Calculated properties

harmonic transition-state theory on optB88-vdW//rev-vdW-DF2 run on *CH₃OH → *CH₃ + *OH on the Al-terminated (110) facet of Al₃Ta (remark: the same calculation in rev-vdW-DF2 missed its lab check on barriers; a structure isn't fully relaxed; the program warned about an electronic state) finished: log₁₀ of the forward rate constant kf (s⁻¹) at 200 °C = 6.3, log₁₀ of the forward rate constant kf (s⁻¹) at 300 °C = 7.6, log₁₀ of the forward rate constant kf (s⁻¹) at 400 °C = 8.6, lg(k_rev/s⁻¹) at 300 °C, site-normalised, unit coverages = -8.2, log₁₀ of the surface reaction probability per collision from the gas phase at 300 °C = -2.3
rev-vdW-DF2//r2SCAN+rVV10 run on hydrogen-terminated Si(001)-2×1 surface with SB steps in the non-rebonded configuration, reaction SiCl4(g) + H* → SiCl3* + HCl(g) (exchange with a surface group; the two bonds swap partners) at a surface Si atom at a step's edge, surface supercell of 4.73 nm² (remark: not checked against measurements) finished: Ea (relative to the adsorbed state) = 2.43 eV, saddle-point energy relative to the separated reactants = 2.11 eV, reverse activation energy from the adsorbed products = 1.53 eV, maximum uphill energy along the full pathway through desorption, from any state to any later one = 2.43 eV